Calculated properties

MACE-MPA-0 (machine-learned potential) gives LuTiN2 (P4/mmm) an elastic constant C44 of 156.6 GPa, a Poisson's ratio (Hill average) of 0.222, a longitudinal speed of sound in a polycrystal of 6.994 km/s, a transverse speed of sound in a polycrystal of 4.180 km/s and an elastic Debye temperature of 610.9 K.